{"compound": "Ge2SSe", "system": "2D sheet, uniaxial ε = +4% along the shortest lattice translation", "method": "rev-vdW-DF2", "VBM depth below vacuum [eV]": 4.69}
{"compound": "Bi2Te3", "system": "sheet", "method": "DFT (r2SCAN)", "VBM depth below vacuum [eV]": 5.65}
{"compound": "Ga6SSe2Te3", "system": "2D sheet", "method": "DFT (PBE)", "remark": "doubtful", "VBM depth below vacuum [eV]": 5.58}
{"compound": "BiS3Sb", "system": "2D sheet", "method": "DFT (PBE)", "remark": "doubtful", "VBM depth below vacuum [eV]": 6.12}
{"compound": "AsScSe2Te", "system": "2D sheet", "method": "DFT (r2SCAN)", "remark": "doubtful", "VBM depth below vacuum [eV]": 5.66}
{"compound": "MoS4W", "system": "2D sheet", "method": "DFT (PBEsol)", "VBM depth below vacuum [eV]": 5.88}
{"compound": "Bi2GeSe2Te2", "system": "2D sheet", "method": "DFT (PBEsol)", "remark": "doubtful", "VBM depth below vacuum [eV]": 5.21}
{"compound": "S2Sb2SnTe2", "system": "2D sheet, -1% equibiaxial in-plane strain", "method": "r2SCAN+rVV10", "remark": "doubtful", "VBM depth below vacuum [eV]": 4.52}
{"compound": "BiS6Sb3", "system": "2D sheet", "method": "DFT (PBE)", "remark": "doubtful", "VBM depth below vacuum [eV]": 6.02}
{"compound": "S4SbSnY", "system": "2D sheet", "method": "DFT (PBEsol)", "remark": "doubtful", "VBM depth below vacuum [eV]": 5.60}
{"compound": "MoS2", "system": "sheet, +4% biaxial strain in its plane", "method": "DFT (PBEsol)", "VBM depth below vacuum [eV]": 5.77}
{"compound": "MoTe2 (molybdenum ditelluride)", "system": "2D sheet", "method": "hybrid DFT (HSE06)", "VBM depth below vacuum [eV]": 5.23}
{"compound": "GeS2Se2Sn", "system": "2D sheet", "method": "MS2", "VBM depth below vacuum [eV]": 6.10}
{"compound": "GaS (gallium(II) sulfide)", "system": "2D sheet, uniaxial ΔL/L0 = +0.8% along the in-plane direction orthogonal to a shortest lattice vector", "method": "revPBE+D3(BJ)", "VBM depth below vacuum [eV]": 6.23}
{"compound": "Se3TeW2", "system": "2D sheet, uniaxial ΔL/L0 = +1.5% along the in-plane direction orthogonal to a shortest lattice vector", "method": "HSE06@PBE", "remark": "doubtful", "VBM depth below vacuum [eV]": 5.33}
{"compound": "S4SnZr", "system": "2D sheet, uniaxial ΔL/L0 = +2.4% along the in-plane direction orthogonal to a shortest lattice vector", "method": "rev-vdW-DF2", "VBM depth below vacuum [eV]": 6.68}
{"compound": "ZrNBr (zirconium nitride bromide)", "system": "2D sheet, keeping the ZrNCl lattice", "method": "DFT (PBEsol)", "VBM depth below vacuum [eV]": 6.21}
{"compound": "BrIn2P", "system": "2D sheet, +1.2% equibiaxial in-plane strain", "method": "DFT (PBEsol)", "remark": "doubtful: the k-points may have missed a band edge, or a crossing of bands", "VBM depth below vacuum [eV]": 5.60}
{"compound": "AlN (aluminum nitride)", "system": "2D sheet, uniaxial ε = +0.8% along the shortest lattice translation", "method": "DFT (PBEsol)", "VBM depth below vacuum [eV]": 5.41}
{"compound": "F8GeSn", "system": "2D sheet, keeping the TiSnF8 lattice", "method": "DFT (r2SCAN)", "VBM depth below vacuum [eV]": 11.22}
{"compound": "BO2N", "system": "sheet, +0.5% uniaxial strain in its plane, at right angles to a shortest lattice vector", "method": "rev-vdW-DF2", "remark": "doubtful", "VBM depth below vacuum [eV]": 7.81}
{"compound": "PtS4Se2Sn2", "system": "2D sheet, +1.6% equibiaxial in-plane strain", "method": "DFT (PBEsol)", "VBM depth below vacuum [eV]": 6.31}
{"compound": "Mo3S4Se2", "system": "2D sheet, +0.5% equibiaxial in-plane strain", "method": "DFT (LDA)", "remark": "doubtful", "VBM depth below vacuum [eV]": 6.24}
{"compound": "S3Sb4SeTe2", "system": "2D sheet, uniaxially strained by +4% along a shortest lattice vector, transverse dimensions unchanged", "method": "DFT (PBEsol)", "remark": "doubtful", "VBM depth below vacuum [eV]": 5.36}